First-principles data

Within DFT-HSE06, Ti$_{3}$RuRh$_{2}$ (P4/mmm, #123) is found to have a D(E) averaged from about 0.2 eV below to about 0.2 eV above E$_{F}$ of 0.684 states/eV per atom.
GeSi$_{6}$C (P-42m, #111) was studied in rMGGAC, where its D(E) averaged from about 0.2 eV below to about 0.2 eV above E$_{F}$ equals 0.012 states/eV per atom.
Ba$_{2}$MgCu (R3m, #160) (using the Ba$_{2}$MgPd cell parameters) was studied in DFT-HSE06, where its D(E) averaged from about 0.2 eV below to about 0.2 eV above E$_{F}$ equals 0.741 states/eV per atom and its average v$_{F}$ equals 4.319 10⁵ m/s.
Ti$_{6}$PdSb (Pm-3, #200) was studied in DFT-HSE06, where its D(E) averaged from about 0.2 eV below to about 0.2 eV above E$_{F}$ equals 0.636 states/eV per atom.
Within rMS-RPBEl, RuCuAl$_{4}$ (R-3m, #166) is found to have a D(E) averaged from about 0.2 eV below to about 0.2 eV above E$_{F}$ of 0.367 states/eV per atom.
PtCu2Al (P4/mmm) was studied in vdW-DF, where its D(E) averaged from about 0.2 eV below to about 0.2 eV above E$_{F}$ equals 0.389 states/eV per atom and its average v$_{F}$ equals 7.049 10⁵ m/s.
Within WC, Lu2PdAg (P4/mmm) (+1% uniaxial strain along [110]) (remark: doubtful) is found to have a D(E) averaged from about 0.2 eV below to about 0.2 eV above E$_{F}$ of 0.570 states/eV per atom and an average v$_{F}$ of 6.539 10⁵ m/s.
CaHfN$_{2}$ (R-3m, #166) was studied in DFT (LDA), where its D(E) averaged from about 0.2 eV below to about 0.2 eV above E$_{F}$ equals 0.486 states/eV per atom and its average v$_{F}$ equals 3.296 10⁵ m/s.
Within HSE03, Cd$_{3}$Zn$_{2}$Al (Cmmm, #65) is found to have a D(E) averaged from about 0.2 eV below to about 0.2 eV above E$_{F}$ of 0.265 states/eV per atom.
Mg2LaZn4 (I4/mmm) was studied in DFT-HSE06, where its D(E) averaged from about 0.2 eV below to about 0.2 eV above E$_{F}$ equals 0.335 states/eV per atom.
Within OFR2, TaS$_{2}$ (R-3m, #166) ((0001) biaxial strain, ε = -1.6%) is found to have a D(E) averaged from about 0.2 eV below to about 0.2 eV above E$_{F}$ of 0.478 states/eV per atom and an average v$_{F}$ of 5.379 10⁵ m/s.
Ti$_{2}$VZn (P4/mmm, #123) was studied in DFT-PBEsol, where its D(E) averaged from about 0.2 eV below to about 0.2 eV above E$_{F}$ equals 1.404 states/eV per atom, its average v$_{F}$ equals 2.520 10⁵ m/s, its elastic stiffness c11 equals 144.3 GPa, its elastic stiffness c12 equals 155.4 GPa, its elastic stiffness c13 equals 110.6 GPa and its elastic stiffness c33 equals 148.5 GPa.